## BaTiO2S (space group Pmm2), -2.4% biaxial strain in the (010) plane
GW (G₀W₀@LDA) results
calculated energy gap: 3.19 eV

## stannite copper cadmium tin sulfide (space group I-42m), -1.2% biaxial strain parallel to (001)
DFT (PBEsol) results
calculated energy gap: 0.00 eV
measured: unstrained Cu2CdSnS4 (stannite, I-42m): band gap 1.29 eV (direct)